Simulation summary

Compound & Symmetry & System & Method & Remark & Result \\
\hline
Ti6O7 & C2/m & Se substituting for O (site 3 of 4), 1 in 14 & r2SCAN+D3(BJ)-ATM & - & density of states within about 0.4 eV of the Fermi level 0.409 states/eV per atom \\
triclinic InSnSe3 (indium tin selenide) & #2 & V_Se^× (next to 2 In and 1 Sn), supercell of 30 atoms & hybrid DFT (HSE06) & doubtful: the average over energy may be far from the value at the Fermi level itself, and can even change the other way & density of states within about 0.4 eV of the Fermi level 0.104 states/eV per atom \\
triclinic Re-Al compound Re4Al11 & #2 & - & hybrid DFT (HSE06) & - & density of states within about 0.4 eV of the Fermi level 0.164 states/eV per atom \\
trigonal Ca-Pd-Sn compound CaPdSn & #157 & Cu_Pd (next to 6 Ca and 3 Sn), substitution level 1/9 & hybrid DFT (HSE06) & - & density of states within about 0.4 eV of the Fermi level 0.390 states/eV per atom \\
tetragonal Ca2ZrPt3Ge4 (calcium zirconium platinum germanide) & #115 & V_Pt^× (5-fold site), supercell of 30 atoms & hybrid DFT (HSE06) & - & density of states within about 0.4 eV of the Fermi level 0.354 states/eV per atom \\
tetragonal Mg-Pd-In compound Mg4Pd3In & #123 & Sn_Mg, substitution level 1/16 & DFT (PBEsol) & - & density of states within about 0.4 eV of the Fermi level 0.335 states/eV per atom \\
trigonal Hf2TaS5Te & #156 & Ti_Hf (6-fold site), substitution level 1/8 & DFT-LDA & doubtful & density of states within about 0.4 eV of the Fermi level 0.382 states/eV per atom \\
monoclinic Sn5Ge3Si4 & #6 & P_Si (next to 2 Ge and 2 Si), substitution level 1/8 & DFT (r2SCAN) & - & density of states within about 0.4 eV of the Fermi level 0.152 states/eV per atom \\
orthorhombic La-Rh-In compound La5Rh2In & #69 & Pt_Rh, substitution level 1/8 & hybrid DFT (HSE06) & - & density of states within about 0.4 eV of the Fermi level 0.859 states/eV per atom \\
Ta3B4 & Immm & Mo substituting for Ta (12-fold site), 1 in 15 & TM & - & density of states within about 0.4 eV of the Fermi level 0.287 states/eV per atom \\
monoclinic Y8P4Se3 & #12 & V_Y^× (next to 3 P and 2 Se), supercell of 30 atoms & DFT (r2SCAN) & - & density of states within about 0.4 eV of the Fermi level 0.348 states/eV per atom \\
tetragonal Sc2S (scandium sulfide) & #129 & - & DFT (r2SCAN) & - & density of states within about 0.4 eV of the Fermi level 0.708 states/eV per atom \\
Nb3Mo3CN5 & P3m1 & neutral C-on-N antisite (site 5 of 5), 48-atom cell & MS-B86bl & - & density of states within about 0.4 eV of the Fermi level 0.435 states/eV per atom \\
rhombohedral Ni4Ga3Ge (nickel gallium germanide) & #146 & V_Ge^×, supercell of 32 atoms & r2SCAN+SOC & - & density of states within about 0.4 eV of the Fermi level 0.397 states/eV per atom \\
tetragonal Ni6SiS2 & #107 & - & r2SCAN+SOC & - & density of states within about 0.4 eV of the Fermi level 0.609 states/eV per atom \\
tetragonal Co9B2Ge4 & #121 & Co_i^×, supercell of 30 atoms & DFT (r2SCAN) & - & density of states within about 0.4 eV of the Fermi level 0.525 states/eV per atom; spin polarisation near the Fermi level -37.29 %; net spin moment of the cell 16.72 μB; largest spin moment on one atom 1.168 μB \\
PtTa2Se6 (platinum tantalum selenide) & - & isolated sheet & r2SCAN+SOC & - & density of states within about 0.4 eV of the Fermi level 0.162 states/eV per atom \\
triclinic Pt4S3Se3Te2 & #1 & As_Te (site 1 of 2), substitution level 1/4 & r2SCAN+D3(BJ)+SOC & - & density of states within about 0.4 eV of the Fermi level 0.256 states/eV per atom \\
Mn3GeC & I4/mcm & O substituting for C, 1 in 8 & DFT (PBEsol) & doubtful & density of states within about 0.4 eV of the Fermi level 0.696 states/eV per atom; spin polarisation near the Fermi level -6.42 %; net spin moment of the cell 7.13 μB; largest spin moment on one atom 1.998 μB \\
tetragonal Ru-Co-Al compound RuCo2Al3 & #123 & Pt_Ru, substitution level 1/4 & DFT (r2SCAN) & - & density of states within about 0.4 eV of the Fermi level 0.371 states/eV per atom \\
monoclinic ZrTaTiWC4 & #8 & - & hybrid DFT (HSE06) & - & density of states within about 0.4 eV of the Fermi level 0.281 states/eV per atom; shear modulus (Hill average) 218.6 GPa; Young's modulus (Hill average) 531.8 GPa; highest zone-centre vibration of the computed cell 734.2 cm⁻¹; energy of mixing from ZrTi2WC4 and ZrTa2WC4 in the C2/m structure -10.59 meV/atom; Poisson's ratio (Hill average) 0.216 \\
tetragonal Mg-Sc-Ir-Ga compound MgScIr4Ga2 & #123 & Sn_Ga (site 2 of 2), dopant: Sn, 25% & DFT-LDA & - & density of states within about 0.4 eV of the Fermi level 0.161 states/eV per atom \\
Ti2GaN & P63/mmc & Nb substituting for Ga, 1 in 8 & optPBE-vdW & - & density of states within about 0.4 eV of the Fermi level 0.519 states/eV per atom \\
tetragonal Au5SiSb & #123 & Sb_i^×, supercell of 28 atoms & WC & - & density of states within about 0.4 eV of the Fermi level 0.313 states/eV per atom \\
tetragonal Hf-Pd-Ag compound Hf2PdAg3 & #99 & Ag_Hf^× (next to 9 Ag and 1 Pd), supercell of 24 atoms & hybrid DFT (HSE06) & - & density of states within about 0.4 eV of the Fermi level 0.316 states/eV per atom \\
rhombohedral Mg-Sc-Ir-Cu compound MgSc4Ir2Cu & #166 & Cu_Mg^×, supercell of 32 atoms & hybrid DFT (HSE06) & - & density of states within about 0.4 eV of the Fermi level 0.517 states/eV per atom \\
trigonal Mg-Y-Pt-Al compound Mg3Y3Pt2Al & #157 & Hf_Y, substitution level 1/9 & TPSS & - & density of states within about 0.4 eV of the Fermi level 0.661 states/eV per atom \\
Ti5IrGa2 & I4/mmm & - & DFT (r2SCAN) & - & density of states within about 0.4 eV of the Fermi level 0.776 states/eV per atom \\
tetragonal WMoGeSi3 & #99 & In_Si (next to 1 Ge, 4 Mo, 4 Si and 1 W), 8.33% In doping, +0.75% biaxial strain in the (001) plane & WC & - & density of states within about 0.4 eV of the Fermi level 0.230 states/eV per atom \\
rhombohedral Ba-Ga-Al compound Ba2GaAl & #160 & Cu_Ga, substitution level 1/7 & rev-vdW-DF2 & - & density of states within about 0.4 eV of the Fermi level 0.904 states/eV per atom \\
rhombohedral Sc6NbO12 (scandium niobium oxide) & #148 & V_Sc^×, supercell of 38 atoms & WC & - & density of states within about 0.4 eV of the Fermi level 0.315 states/eV per atom \\
tetragonal Mg-Ti-Pd compound Mg2TiPd9 & #123 & V_Pd^× (site 2 of 4), supercell of 48 atoms & TM & - & density of states within about 0.4 eV of the Fermi level 0.818 states/eV per atom \\